DFT-r2SCAN predicts that MnReNi4In2 [P4/mmm] has a density of states N(E) averaged over approximately E_F ± 0.4 eV of 0.674 states/eV per atom, a degree of spin polarisation around E_F of -10.75 % and a maximum atom-resolved spin moment of 3.932 μB.
DFT-PBEsol predicts that Al9In3S14 [Pm] has an average distance between In and its 4 nearest neighbours of 2.887 Å and an average distance between Al and its 4 nearest neighbours of 2.401 Å.